Calculated properties

## RhSb2 [Pnnm]
DFT (r2SCAN) results
resistivity times mean free path along worst axis: 57.0 ×10⁻¹⁶ Ω m²

## monoclinic NiPd2Se4 [#12]
DFT (r2SCAN) results
resistivity times mean free path along worst axis: 21.0 ×10⁻¹⁶ Ω m²

## La2Ir4InSi3 [P-4m2]
DFT (r2SCAN) results
resistivity times mean free path along worst axis: 22.5 ×10⁻¹⁶ Ω m²

## orthorhombic FeRhIr2 [#25]
DFT (r2SCAN) results
resistivity times mean free path along worst axis: 17.7 ×10⁻¹⁶ Ω m²